- cubic BAs (F-43m), B vacancy: hybrid DFT (HSE06) (remark: shallow levels aren't counted) highest stable charge 0 e, lowest stable charge -3 e
- β-Si$_3$N$_4$, C incorporated on the Si sublattice adjacent to a vacancy on the Si sublattice: hybrid DFT (HSE06) (remark: C_Si–v_Si(-4) may not be converged; C_Si–v_Si can rearrange into a lower defect) metastable transition level above valence band (-3/-4) 3.26 eV, metastable transition level below conduction band (-3/-4) 2.51 eV